First-principles data

PBEsol run on LuN2Ti2 [Immm], dilute Cu solute finished: heat of solution of Cu = 3.08 eV, heat of solution of Cu at saturation = 3.36 eV, change of volume by one atom of Cu = -0.8 Å³, excess of the heat at saturation over that from the element = 0.27 eV
r2SCAN run on C2Hf3N3Ti3 [Cm], dilute Cu solute finished: heat of solution of Cu = 2.55 eV, heat of solution of Cu at saturation = 2.66 eV, change of volume by one atom of Cu = 9.6 Å³, excess of the heat at saturation over that from the element = 0.11 eV
r2SCAN run on Re2B3 [P-6m2], dilute Cu solute finished: heat of solution of Cu = 3.09 eV, heat of solution of Cu at saturation = 3.09 eV, change of volume by one atom of Cu = -0.9 Å³, excess of the heat at saturation over that from the element = 0.00 eV
r2SCAN run on C3HfZr2 [Immm], dilute Cu solute finished: heat of solution of Cu = 2.06 eV, heat of solution of Cu at saturation = 2.09 eV, change of volume by one atom of Cu = 9.7 Å³, excess of the heat at saturation over that from the element = 0.03 eV
r2SCAN run on cubic Laves phase Co2Ta, dilute Cu solute finished: heat of solution of Cu = 0.09 eV, heat of solution of Cu at saturation = 0.09 eV, change of volume by one atom of Cu = -5.0 Å³, excess of the heat at saturation over that from the element = 0.00 eV
r2SCAN run on C2N3TiZr4 [C2/m], dilute Cu solute finished: heat of solution of Cu = 1.90 eV, heat of solution of Cu at saturation = 1.90 eV, change of volume by one atom of Cu = 2.9 Å³, excess of the heat at saturation over that from the element = 0.00 eV
r2SCAN run on C2N3Ti4V [Immm], dilute Cu solute finished: heat of solution of Cu = 2.90 eV, heat of solution of Cu at saturation = 2.90 eV, change of volume by one atom of Cu = 0.5 Å³, excess of the heat at saturation over that from the element = 0.00 eV
r2SCAN run on Al4C14Nb4Si7 [P3m1], dilute Cu solute finished: heat of solution of Cu = 2.11 eV, heat of solution of Cu at saturation = 2.27 eV, change of volume by one atom of Cu = -0.8 Å³
r2SCAN run on Co7Al [Fm-3m], dilute Cu solute finished: heat of solution of Cu = 0.29 eV, heat of solution of Cu at saturation = 0.29 eV, change of volume by one atom of Cu = -1.3 Å³, excess of the heat at saturation over that from the element = 0.00 eV
PBEsol run on B4Re3 [P63/mmc], dilute Cu solute finished: heat of solution of Cu = 2.39 eV, heat of solution of Cu at saturation = 2.39 eV, change of volume by one atom of Cu = -1.7 Å³, excess of the heat at saturation over that from the element = 0.00 eV
r2SCAN run on NbW3 [Cmcm], dilute Cu solute finished: heat of solution of Cu = 1.64 eV, heat of solution of Cu at saturation = 1.64 eV, change of volume by one atom of Cu = -2.4 Å³, excess of the heat at saturation over that from the element = 0.00 eV
r2SCAN run on Ta6CN2 [P-31m], dilute Cu solute finished: heat of solution of Cu = 2.58 eV, heat of solution of Cu at saturation = 2.58 eV, change of volume by one atom of Cu = -1.7 Å³, excess of the heat at saturation over that from the element = 0.00 eV
r2SCAN run on Co2N2Zn [P-3m1], dilute Cu solute finished: heat of solution of Cu = 0.41 eV, heat of solution of Cu at saturation = 0.61 eV, change of volume by one atom of Cu = -0.9 Å³, excess of the heat at saturation over that from the element = 0.20 eV
r2SCAN run on Zr2NbC3 [C2/m], dilute Cu solute finished: heat of solution of Cu = 2.66 eV, heat of solution of Cu at saturation = 2.66 eV, change of volume by one atom of Cu = 9.2 Å³, excess of the heat at saturation over that from the element = 0.00 eV
r2SCAN run on anti-CdI2-type CTa2, dilute Cu solute finished: heat of solution of Cu = 2.76 eV, heat of solution of Cu at saturation = 2.76 eV, change of volume by one atom of Cu = -2.6 Å³, excess of the heat at saturation over that from the element = 0.00 eV
r2SCAN run on N2TiZr [P63/mmc], dilute Cu solute finished: heat of solution of Cu = 1.40 eV, heat of solution of Cu at saturation = 1.40 eV, change of volume by one atom of Cu = -2.4 Å³, excess of the heat at saturation over that from the element = 0.00 eV
r2SCAN run on C4Hf4NTa [C2/m], dilute Cu solute finished: heat of solution of Cu = 2.72 eV, heat of solution of Cu at saturation = 2.72 eV, change of volume by one atom of Cu = -0.1 Å³, excess of the heat at saturation over that from the element = 0.00 eV
r2SCAN run on Re2CoOs [Cmcm], dilute Cu solute finished: heat of solution of Cu = 0.56 eV, heat of solution of Cu at saturation = 0.56 eV, change of volume by one atom of Cu = 1.4 Å³, excess of the heat at saturation over that from the element = 0.00 eV
r2SCAN run on C3NTi4 [R-3m], dilute Cu solute finished: heat of solution of Cu = 2.58 eV, heat of solution of Cu at saturation = 2.58 eV, change of volume by one atom of Cu = 9.9 Å³, excess of the heat at saturation over that from the element = 0.00 eV
r2SCAN run on Co2FeGa [Fm-3m], dilute Cu solute finished: heat of solution of Cu = -0.05 eV, heat of solution of Cu at saturation = 0.08 eV, change of volume by one atom of Cu = 4.1 Å³, excess of the heat at saturation over that from the element = 0.13 eV
r2SCAN run on HfTaC2 [I41/amd], dilute Cu solute finished: heat of solution of Cu = 2.93 eV, heat of solution of Cu at saturation = 2.93 eV, change of volume by one atom of Cu = 8.7 Å³, excess of the heat at saturation over that from the element = 0.00 eV
r2SCAN run on Hf2Si3V2 [P21/c], dilute Cu solute finished: heat of solution of Cu = 0.73 eV, heat of solution of Cu at saturation = 1.00 eV, change of volume by one atom of Cu = 0.5 Å³, excess of the heat at saturation over that from the element = 0.27 eV
r2SCAN run on N4TaTi3 [Pm-3m], dilute Cu solute finished: heat of solution of Cu = 1.10 eV, heat of solution of Cu at saturation = 1.10 eV, change of volume by one atom of Cu = -1.2 Å³, excess of the heat at saturation over that from the element = 0.00 eV
r2SCAN run on C3Mg2N7Sc2Zr6 [Cmmm], dilute Cu solute finished: heat of solution of Cu = 3.44 eV, heat of solution of Cu at saturation = 3.58 eV, change of volume by one atom of Cu = 0.6 Å³